[LAK on r2SCAN geometries] amorphous In-Ga-Zn-O (In:Ga:Zn = 5:1:3), O atom (bonded to 2 In, 1 Ga and 1 Zn; 2.47 Å from the defect) at an O vacancy (charge 0; the missing O was bonded to 1 Ga and 2 Zn; nearest metals Ga at 1.6 Å, Zn at 1.7 Å, Zn at 1.7 Å, Zn at 3.0 Å and Zn at 3.2 Å) (remark: such values missed their lab check; a learned potential made the glass): ¹⁷O QCC (C_Q) = -2.52 MHz